Within LDA, PtZn2Ga (space group P63/mmc) (remark: doubtful: the k-mesh, or the interpolation on it, may be too coarse) is found to have a near-Fermi-level density of states (DOS, window half-width ≈ 0.2 eV) of 0.219 states/eV per atom.

CoAlSn (space group I4mm) was studied in RPA@PBEsol (remark: doubtful: it includes the strain energy of another functional's geometry), where its E<sub>f</sub> equals 0.04 eV/atom.